| formula | symmetry | case | method | remark | result |
|---|---|---|---|---|---|
| Co$_{2}$HfSc | P4/mmm, no. 123 | - | r²SCAN+rVV10 | - | average DOS within approximately ±0.4 eV of the Fermi level 0.370 states/eV per atom; spin polarization near the Fermi level 55.28 %; largest local magnetic moment (spin contribution) 1.196 μB |
| ordered ScAs$_{0.5}$Sb$_{0.5}$ | P4/mmm, no. 123 | Bi$_{As}$, 1 in 8 | HSE12s | - | average DOS within approximately ±0.4 eV of the Fermi level 0.104 states/eV per atom |
| In$_{3}$CuAg$_{12}$ | P4/mmm, no. 123 | neutral In$_{i}$, 32-atom cell | hybrid DFT (HSE06) | - | average DOS within approximately ±0.4 eV of the Fermi level 0.247 states/eV per atom |
| Ga$_{7}$Cu$_{2}$Sr$_{3}$ | C2/m, no. 12 | - | DFT-PBEsol | - | average DOS within approximately ±0.4 eV of the Fermi level 0.398 states/eV per atom; shear modulus (VRH average) 39.93 GPa; isotropic Young's modulus in the Voigt–Reuss–Hill (VRH) scheme 98.30 GPa; Poisson's ratio from the Hill-averaged bulk and shear moduli 0.231; longitudinal wave velocity of the polycrystalline aggregate 4.288 km/s; transverse wave speed c$_{T}$ in a polycrystalline solid 2.537 km/s |
| antiperovskite InLa$_{3}$O | - | Bi$_{In}$, 1 in 8 | r²SCAN+SOC | doubtful | average DOS within approximately ±0.4 eV of the Fermi level 0.765 states/eV per atom |
| ordered Ta$_{0.5}$Nb$_{0.5}$Ru$_{3}$ | I4/mmm, no. 139 | - | hybrid DFT (HSE06) | - | average DOS within approximately ±0.4 eV of the Fermi level 0.873 states/eV per atom |
| Sc$_{8}$Te | P-62m, no. 189 | neutral B$_{i}$, 27-atom cell | EV93 | - | average DOS within approximately ±0.4 eV of the Fermi level 1.112 states/eV per atom |
| NiRe$_{3}$Y$_{2}$Si$_{4}$ | P-4m2, no. 115 | - | DFT (r2SCAN) | - | average DOS within approximately ±0.4 eV of the Fermi level 0.580 states/eV per atom |
| InZnAg | P3m1, no. 156 | - | DFT (r2SCAN) | - | average DOS within approximately ±0.4 eV of the Fermi level 0.329 states/eV per atom |
| Al$_{4}$Pt$_{3}$Sr$_{2}$Ge | P-4m2, no. 115 | - | hybrid DFT (HSE06) | - | average DOS within approximately ±0.4 eV of the Fermi level 0.404 states/eV per atom |
| PbPd$_{2}$La$_{2}$ | P4/mbm, no. 127 | Al$_{Pb}$, 1 in 6 | hybrid DFT (HSE06) | - | average DOS within approximately ±0.4 eV of the Fermi level 0.474 states/eV per atom |
| VIn$_{2}$MgO$_{6}$ | R3, no. 146 | neutral Mg$_{In}$ (site 2 of 2), 40-atom cell | DFT (r2SCAN) | doubtful: the cells may differ in a second way, such as a distortion that only some of them made, so their differences needn't come from the stated change | average DOS within approximately ±0.4 eV of the Fermi level 0.146 states/eV per atom |